Computed values

Mo5Ag (P2/m), (100) surface, 10.7 Å film
functional: PBEsol
D(E) averaged from about 0.2 eV below to about 0.2 eV above EF: 0.806 states/eV per atom

La2MnRh4Ge3 (P-4m2, tetragonal), neutral vacant Rh site (Va_Rh) (site 2 of 3), pure-element reservoirs, 30-atom supercell
functional: PET-OMat-S (machine-learned potential)
remark: not the ground state
defect formation enthalpy ΔHf: 2.01 eV

BaAg2GeS4 (I222, orthorhombic), (010) slab, slab thickness = 10.3 Å
functional: PET-OMat-S (machine-learned potential)
surface energy σ: 0.20 J m⁻²

GdCu4In (F-43m, cubic), Ca on the Gd site (Ca_Gd), 1-in-4 replacement
functional: HSE06
remark: doubtful
cell spin magnetic moment: 21.25 Bohr magnetons
largest local spin magnetic moment μ_spin: 6.909 Bohr magnetons

DyAgTe2 (P-421m, tetragonal), (100) slab, slab thickness = 3.5 Å
functional: LDA
remark: doubtful: it includes the strain energy of another functional's geometry
surface energy σ: 0.69 J m⁻²

K2CdN12 (C2/m, monoclinic), neutral vacant K site (Va_K), supercell of 45 atoms
functional: vdW-DF2
computed maximum bandgap in the neighbourhood of the Fermi energy: 3.003 eV
computed E_LUMO − E_HOMO: 0.000 eV

NaFeGe2O6 pyroxene, (001) slab, slab thickness = 10.5 Å
functional: MS1
remark: not the ground state
ionization energy: 6.46 eV

SnTaO3 (C2), (100) surface, 5.2 Å film
functional: r2SCAN
average nearest-neighbor distance: 1.921 Å
film thickness t from the outermost nuclear positions: 6.598 Å
minimum interatomic distance: 1.721 Å